[r2SCAN+rVV10] LaRu4Cu3O12 (space group Im-3, #204), substitutional S impurity at the O site (S_O), 1 in 24: substitution energy = 2.4 eV